Calculated properties

Formula & Space group & Functional & Remark & Highest Γ-point phonon frequency [cm⁻¹] \\
\hline
CsCaIBr2 & P4/mmm & PET-OMAD-S (machine-learned potential) & without LO-TO splitting & 202 \\